one-shot HSE06 on r²SCAN+rVV10 orbitals and geometries gives an unsupported (111) nanosheet comprising 5 cationic layers of orthorhombic Pca21-HfO2 (polar axis: c, adsorbed H2O: 5 per face, cell area: 45 Å²) (remark: not checked against measurements; some molecules are loosely bound and turn easily; sensitive to the arrangement of H; the k-mesh can miss a band edge) an ionization energy at the positive polar face of 5.19 eV, an IE of the P⁻ face of 8.40 eV, an E_vac − E_CBM at the positive polar face of 1.01 eV, a χ (P⁻ surface) of 4.22 eV and a calculated VBM–CBM gap (counting any surface states) of 4.18 eV.